Simulation summary

HSE06 run on monoclinic HfO2 in P2_1/c, Cu-S pair (Cu_i–S_O), charge 0, spin 1/2, on the O site with 3 Hf at a mean 2.08 Å, about C1 symmetry, nucleus: O with 1 Cu at 1.98 Å and 3 Hf at 2.10 to 2.18 Å, 1.98 Å from the atom with the most spin (remark: this charge is never the stable one) finished: ¹⁷O A-tensor eigenvalue of smallest magnitude = -17.1 MHz, ¹⁷O A-tensor eigenvalue of intermediate magnitude = -17.4 MHz, largest-magnitude principal value of the ¹⁷O hyperfine tensor = -45.2 MHz, core-polarisation term of the isotropic ¹⁷O HFCC = 7.36 MHz
PBEsol on HSE06 geometries run on AlN, Si-Li pair (Si_Al–Li_Al), charge 0, spin 1/2, about C1 symmetry, nucleus: Si with 4 N at 1.71 to 1.80 Å, part of the defect, 3.78 Å from the atom with the most spin finished: N↑ − N↓ in the atom's Voronoi cell = 0.000 electrons
rev-vdW-DF2 run on bilayer of GaSe-type Ga2SeTe (Te-Ga-Ga-Se from the bottom) on ZrSe2 sliding from AbC AccA to AbC BaaB stacking, sites lettered from the bottom, anions in capitals, strained to a common lattice (remark: not checked against measurements; rough, as the gap is nearly or fully closed; sensitive to the choice of valence shells) finished: interlayer binding energy (in AbC AccA stacking) = 19.05 meV/Å², sliding energy barrier per cell from AbC AccA stacking = 29.12 meV per unit cell, ΔE/A for sliding out of AbC AccA stacking = 2.262 meV/Å^2, interlayer sliding barrier for sliding away from AbC BaaB stacking = 5.52 meV per unit cell, maximum interlayer shear stress for sliding out of AbC AccA stacking = 415 MPa
r2SCAN+rVV10//rev-vdW-DF2 run on the reaction AlH2(acac)* → AlH2* + acac* on Al/Cu-terminated θ-CuAl2(101), acac: acetylacetonate (remark: the same calculation in rev-vdW-DF2 missed its lab check; DFT didn't follow the whole path) finished: forward barrier Ea,fwd, referenced to the adsorbed reactant = 1.15 eV, transition-state energy relative to the gas-phase reactant = -0.72 eV
r2SCAN+rVV10 on rescaled r2SCAN geometries run on CoSi in P2_13, V_Si–H complex, H next to 3 Co, including the vacancy's formation, H taken from H2 gas, removed Si referred to the pure element (remark: not checked against measurements) finished: energy of solution ΔE_sol (ZPE not included) = 2.33 eV, solution energy with zero-point vibrational energy (ZPVE) evaluated at the r2SCAN level = 2.38 eV
HISS run on 4H-SiC, H-S pair (H_i–S_C), on the quasi-cubic site of C, net spin 0 μB at charge +3 and 1 μB at charge +2 (remark: a lower electronic state was found; it has rearranged away from the named sites; one charge is never the lowest (negative U); the pair isn't bound at some charges; one vibration describes it poorly; from an extrapolated curve; such barriers missed their lab check, and real ones can be far lower) finished: classical e⁻ capture barrier (CCD curve crossing, q_initial = +3) = 0.06 eV
PBEsol run on hydroxylated α-Al2O3(0001), with 15.3 bridging OH per nm², band of the O-H stretch of OH bonded to two Al (the lower in wavenumber of 2 such; 2 modes per cell) at the reacting site before the step O-H* + HfBr4 → O-HfBr3* + HBr, 1.4 nm² cell (remark: not checked against measurements) finished: out-of-plane IR intensity per cell = 14 km/mol
r2SCAN run on GaAs in F-43m, ordered Mn-for-Ga substitution (1 per 8 Ga sites), neutral Ga7MnAs8 cell of symmetry F-43m, in shear on (111) along [11-2], other stresses relaxed finished: cell magnetic moment M_tot (16 atoms, 17.5% shear strain) = 4.03 μ_B, cell magnetic moment M_tot (16 atoms, 21% shear strain) = 4.06 μ_B, cell magnetic moment M_tot (16 atoms, 24.5% shear strain) = 4.09 μ_B, cell magnetic moment M_tot (16 atoms, 28% shear strain) = 4.1 μ_B, cell magnetic moment M_tot (16 atoms, 31.5% shear strain) = 4.1 μ_B, cell magnetic moment M_tot (16 atoms, 33.3% shear strain) = 4.09 μ_B
CCSD(T)//ωB97X-D3(BJ) run on the gas-phase dissociation SbCl3(SMe2) → SbCl2(SMe2) + Cl (remark: not checked against measurements) finished: BDE(0 K) = 3.42 eV
r2SCAN molecular dynamics run on ordered In0.5Ga0.5As, knocked-on gallium atom, CuAu-ordered zinc blende structure, bonded to 4 As, 144-atom cell at 0 K, kicked about 3° off [111], 5° from pointing at a bonded neighbour, on a line that passes 0.2 Å from the As atom 2.5 Å ahead, one trajectory after a recoil of 13.1 eV finished: kinetic energy of the primary knock-on atom at 57.5 fs = 0.66 eV, kinetic energy of the primary knock-on atom at 87.9 fs = 0.23 eV, kinetic energy of the primary knock-on atom at 131 fs = 0.04 eV, kinetic energy of the primary knock-on atom at 196.89 fs = 0.10 eV, kinetic energy of the primary knock-on atom at 294.39 fs = 0.08 eV, kinetic energy of the primary knock-on atom at 436.89 fs = 0.13 eV
r2SCAN + Kubo-Greenwood on PBEsol geometries run on Mo in Im-3m, randomly placed Cu atoms on Mo sites, 3.0 per 100 lattice sites, atoms at rest, averaged over directions finished: ρ_res = 19.3 μΩ cm, residual electrical resistivity normalized by defect concentration = 6.4 μΩ cm per % of sites
r2SCAN run on layered hexagonal (held flat) GaN with Mg on 16.7% of the cation sites and Si on 16.7% of the cation sites, clamped to the wurtzite phase's (0001) plane at +2% biaxial strain, one quasi-random Ga32Mg8Si8N48 cell (remark: not checked against measurements) finished: ΔE vs. wurtzite film = 434.2 meV per formula unit